First-principles data

crystal, symmetry, system, theory, E_vac − EF [eV], experiment
YTe₃, No. 63, (010) surface, r2SCAN+rVV10, 4.98, -
MnFe₂Co₃, No. 123, (103) surface, r²SCAN, 4.69, -
Mo₆Fe₇, No. 166, (202̄5) surface, r²SCAN, 4.42, -
Zr3AsO, Cmcm, (130) surface, r²SCAN, 3.45, -
Hf₃Nb₂Ga₃, No. 193, (101̄0) surface, r²SCAN, 4.80, -
Rh₅AgZn₆, No. 71, (101) surface, r²SCAN, 4.38, -
Ti₂W, No. 164, (213̄0) surface, r²SCAN, 4.12, -
Hf₂AgN, No. 194, (101̄0) surface, r²SCAN, 3.76, -
NdMn₂Si₂, No. 139, (001) surface, r²SCAN, 2.49, -
rock salt HfN, -, (100) surface, r²SCAN, 2.11, HfN (Fm-3m): work function = 3.7 eV
Ti₂W₂C₃, No. 12, (311̄) surface, r²SCAN, 3.93, -
La₃Sn, No. 221, (110) surface, r2SCAN+rVV10, 2.87, -
β-LuAlB₄, -, (131) surface, r2SCAN+rVV10, 4.28, -
Hg2In2S, R-3m, (11-26) surface, r2SCAN+rVV10, 4.04, -
CaNi5, P6/mmm, "(11-21) surface, no spin", r²SCAN, 4.04, -
ZrGe₂, No. 63, (010) surface, r2SCAN+rVV10, 4.33, -